Calculated properties

[r²SCAN+rVV10] NH4VO2(SO4)·3H2O [P2_1]: n(N 2p) per atom summed over filled states = 4.2, mean energy of the filled nitrogen 2p states measured from the valence band edge = -6.27 eV, n(H 1s) per atom summed over filled states = 0.4, mean energy of the filled hydrogen 1s states measured from the valence band edge = -6.51 eV, n(V 3d) per atom summed over filled states = 2.9, mean energy of the filled vanadium 3d states measured from the valence band edge = -2.64 eV
[DFT-r2SCAN] Sc3Ga3Si [Imm2]: n(Si 3p) per atom summed over filled states = 3.1, normalized first moment of the occupied Si 3p projected density of states about E_F = -3.59 eV
[r²SCAN+U] double perovskite Ba2MnWO6 [Fm-3m]: n(Ba 5p) per atom summed over filled states = 5.9, mean energy of the filled barium 5p states measured from the valence band edge = -11.52 eV, n(Mn 3d) per atom summed over filled states = 5.2, mean energy of the filled manganese 3d states measured from the valence band edge = -2.10 eV, n(W 5d) per atom summed over filled states = 3.0, mean energy of the filled tungsten 5d states measured from the valence band edge = -4.99 eV
[DFT-r2SCAN] MnZn5 [Cmmm]: n(Mn 3d) per atom summed over filled states = 5.9, normalized first moment of the occupied Mn 3d projected density of states about E_F = -2.83 eV, n(Zn 3d) per atom summed over filled states = 10, normalized first moment of the occupied Zn 3d projected density of states about E_F = -7.81 eV
[r²SCAN+rVV10] C14H12F12I2N2 [P-1]: n(I 5p) per atom summed over filled states = 4.8, mean energy of the filled iodine 5p states measured from the valence band edge = -0.70 eV, n(F 2p) per atom summed over filled states = 5.2, mean energy of the filled fluorine 2p states measured from the valence band edge = -6.04 eV
[r²SCAN+rVV10] BaAu2InSe4 [I222]: n(Ba 5p) per atom summed over filled states = 6.0, normalized first moment of the occupied Ba 5p projected density of states about E_F = -12.52 eV, n(Au 5d) per atom summed over filled states = 9.6, normalized first moment of the occupied Au 5d projected density of states about E_F = -3.59 eV, n(In 5s) per atom summed over filled states = 1.0, normalized first moment of the occupied In 5s projected density of states about E_F = -6.23 eV
[r²SCAN+rVV10] K2CdBrCl3 [Immm]: n(K 3p) per atom summed over filled states = 6.0, mean energy of the filled potassium 3p states measured from the valence band edge = -11.94 eV, n(Cd 4d) per atom summed over filled states = 10, mean energy of the filled cadmium 4d states measured from the valence band edge = -6.79 eV, n(Br 4p) per atom summed over filled states = 5.7, mean energy of the filled bromine 4p states measured from the valence band edge = -1.39 eV
[DFT-r2SCAN] Ca2Ir2AlSn3 [Cm]: n(Sn 5p) per atom summed over filled states = 2.9, normalized first moment of the occupied Sn 5p projected density of states about E_F = -3.22 eV
[r²SCAN+rVV10] Ba5In2Bi6 [Pbam]: n(Ba 5p) per atom summed over filled states = 6.0, normalized first moment of the occupied Ba 5p projected density of states about E_F = -13.89 eV, n(In 5s) per atom summed over filled states = 1.2, normalized first moment of the occupied In 5s projected density of states about E_F = -5.55 eV, n(In 5p) per atom summed over filled states = 2.0, n(Bi 6s) per atom summed over filled states = 1.8
[DFT-r2SCAN] MgAu3 [Cmcm]: n(Au 5d) per atom summed over filled states = 9.8, normalized first moment of the occupied Au 5d projected density of states about E_F = -4.77 eV
[r²SCAN+rVV10] C10H5BrCl2N2 [P2_1]: n(Br 4p) per atom summed over filled states = 5.0, mean energy of the filled bromine 4p states measured from the valence band edge = -2.07 eV, n(Cl 3p) per atom summed over filled states = 5.0, mean energy of the filled chlorine 3p states measured from the valence band edge = -2.71 eV
[DFT-r2SCAN] UAuSb2 [P4/nmm]: n(U 6d) per atom summed over filled states = 2.7, normalized first moment of the occupied U 6d projected density of states about E_F = -3.48 eV, n(U 5f) per atom summed over filled states = 3.1, normalized first moment of the occupied U 5f projected density of states about E_F = -0.65 eV, n(Au 5d) per atom summed over filled states = 9.7, normalized first moment of the occupied Au 5d projected density of states about E_F = -4.98 eV
[DFT-r2SCAN] Mg6PdBi2 [P-62m]: n(Pd 4d) per atom summed over filled states = 9.7, normalized first moment of the occupied Pd 4d projected density of states about E_F = -3.28 eV, n(Bi 6s) per atom summed over filled states = 1.9, normalized first moment of the occupied Bi 6s projected density of states about E_F = -11.13 eV, n(Bi 6p) per atom summed over filled states = 4.7, normalized first moment of the occupied Bi 6p projected density of states about E_F = -2.65 eV
[r²SCAN+rVV10] Fr4ZnBi2 [C222_1]: n(Zn 3d) per atom summed over filled states = 10, mean energy of the filled zinc 3d states measured from the valence band edge = -7.12 eV, n(Bi 6s) per atom summed over filled states = 1.9, mean energy of the filled bismuth 6s states measured from the valence band edge = -9.99 eV, n(Bi 6p) per atom summed over filled states = 4.6, mean energy of the filled bismuth 6p states measured from the valence band edge = -1.02 eV
[DFT-r2SCAN] CsSnPO4 [Pnma]: n(P 3p) per atom summed over filled states = 1.1, mean energy of the filled phosphorus 3p states measured from the valence band edge = -5.65 eV, n(O 2p) per atom summed over filled states = 5.0, mean energy of the filled oxygen 2p states measured from the valence band edge = -3.43 eV
[r²SCAN+rVV10] C8H4O4Zn [P2_1/c]: n(Zn 3d) per atom summed over filled states = 9.9, mean energy of the filled zinc 3d states measured from the valence band edge = -4.10 eV, n(H 1s) per atom summed over filled states = 0.7, mean energy of the filled hydrogen 1s states measured from the valence band edge = -5.10 eV, n(C 2p) per atom summed over filled states = 2.6, mean energy of the filled carbon 2p states measured from the valence band edge = -4.42 eV